Calculated properties

formula  space group  case  method  remark  result
Y5PtAu4  P4/mmm  (101) surface, 10.4 Å film  r2SCAN  -  DOS within ~0.2 eV of EF 0.663 states/eV per atom
CO5Ti4  P-1, No. 2  -  WC  -  DOS within ~0.4 eV of EF 0.392 states/eV per atom
C6NbTa3V2  P4mm, No. 99  Hf at the vanadium position (site 1 of 2), site fraction 1/8  r2SCAN-L  doubtful: it includes the strain energy of another functional's geometry  substitution energy E_sub -1.30 eV
Ba2CuO7Si2  P-42_1m, No. 113  -  r2SCAN-L  doubtful: it includes the strain energy of another functional's geometry  formation energy -2.70 eV/atom